r2SCAN run on perovskite BiCu3Fe4O12(211) surface finished: surface energy σ = 1.10 J/m^2